First-principles data

According to the study of doping limits (r2SCAN+rVV10, against HSE06's band edges), In3GaN4 [I-42m] has a p-type doping limit relative to the valence band maximum of 0.09 eV and an E$_{CBM}$ − E$_{pin}$ for n-type doping of -2.65 eV.
At the r2SCAN+rVV10 level, a SnCd$_{30}$Se$_{16}$S$_{16}$(100) slab [Cm] (remark: may be polar) shows a surface energy σ of 0.56 J/m2.
According to DFT (r2SCAN), Zr$_{4}$Hf$_{3}$Au$_{2}$N$_{6}$ [R$\bar{3}$m] has a density of 11.32 g cm⁻³, an energy relative to the most stable decomposition products of 83 meV atom⁻¹, a cohesive energy (E$_{coh}$) of 6.78 eV/atom and an electronic DOS g(E$_{F}$) of 0.28 per eV per atom.
At the the study of doping limits (r2SCAN+rVV10, against HSE06's band edges) level, InPrSrS$_{4}$ [Pnma] shows a p-type doping limit relative to the valence band maximum of 1.34 eV, an E$_{CBM}$ − E$_{pin}$ for n-type doping of 0.64 eV and a lesser of the p-type doping limit above E$_{V}$ and the n-type doping limit below E$_{C}$ of 0.64 eV.